Simulation summary

Within r2SCAN, the complex formed by a tin substitutional and interstitial nitrogen in Si (charge -1) (remark: such values missed their lab check; one k-point can split like atoms by about 0.3 eV; the frozen core may make Si's shifts 10 to 20% too large) is found to have a ΔE<sub>B</sub>(Si 2p) w.r.t. perfect bulk (initial-state approx., 1 atom, 4.1 Å from defect center) of -0.13 eV, a ΔE<sub>B</sub>(Si 2p) w.r.t. perfect bulk (initial-state approx., 1 atom, 4.5 Å from defect center) of -0.26 eV, an average change in silicon 2p binding energy from its perfect-crystal value for 2 atoms 4.8 Å from the defect center (initial-state approximation) of -0.39 eV, a ΔE<sub>B</sub>(Si 2p) w.r.t. perfect bulk (initial-state approx., 1 atom, 5.1 Å from defect center) of -0.08 eV, an average change in silicon 2p binding energy from its perfect-crystal value for 2 atoms 5.3 Å from the defect center (initial-state approximation) of -0.35 eV and a ΔE<sub>B</sub>(Si 2p) w.r.t. perfect bulk (initial-state approx., 1 atom, 7.3 Å from defect center) of -0.39 eV.

The complex formed by a carbon atom occupying a silicon lattice site and interstitial lithium in alpha-quartz SiO<sub>2</sub> (space group No. 154) (charge +1) was studied in r2SCAN (remark: such values missed their lab check), where its mean Si 2p BE shift vs. defect-free bulk in the initial-state approximation (2 atoms 3.6 Å from the defect centre, higher-valued of 2 groups at this distance) equals 1.08 eV and its ΔE<sub>B</sub>(Si 2p) w.r.t. perfect bulk (initial-state approx., 1 atom, 3.9 Å from defect center) equals 1.17 eV.

Within r2SCAN, C on Si's site next to O on C's site in 4H-SiC (space group P63mc) (4H polytype, charge 0, on the Si site with 4 C at 1.88 to 1.89 Å and the C site with 4 Si at 1.88 to 1.90 Å) (remark: such values missed their lab check; the frozen core may make Si's shifts 10 to 20% too large) is found to have an average change in silicon 2p binding energy from its perfect-crystal value for 3 atoms 2.6 Å from the defect center (initial-state approximation) of 0.94 eV and an average change in silicon 2p binding energy from its perfect-crystal value for 3 atoms 3.7 Å from the defect center (initial-state approximation) of -0.30 eV.

A vacancy of N in beta-Si3N4 (space group P63/m) (charge -3, on the N site with 3 Si at 1.73 to 1.74 Å) was studied in r2SCAN (remark: such values missed their lab check; the frozen core may make Si's shifts 10 to 20% too large), where its ΔE<sub>B</sub>(Si 2p) w.r.t. perfect bulk (initial-state approx., 1 atom, 1.3 Å from defect center) equals -2.97 eV, its average change in silicon 2p binding energy from its perfect-crystal value for 2 atoms 1.5 Å from the defect center (initial-state approximation) equals -3.13 eV, its ΔE<sub>B</sub>(Si 2p) w.r.t. perfect bulk (initial-state approx., 1 atom, 3.1 Å from defect center) equals -1.51 eV, its ΔE<sub>B</sub>(Si 2p) w.r.t. perfect bulk (initial-state approx., 1 atom, 3.2 Å from defect center) equals -1.54 eV and its average change in silicon 2p binding energy from its perfect-crystal value for 2 atoms 3.3 Å from the defect center (initial-state approximation) equals -1.77 eV.